Formula, Theory, d(Ta–Br) at the transition state for the bond being cleaved [angstrom], "Imaginary frequency of the transition state (magnitude, rigid slab) [cm-1]", net Bader charge of the adsorbate at the transition state [e], Zero-point vibrational energy correction to the forward reaction barrier [eV]
Ta(HBr)NBr* → TaNBr* + HBr* on the N-terminated ε-TaN(10-11) surface, rev-vdW-DF2, 3.49, 17, 0.05, 0.00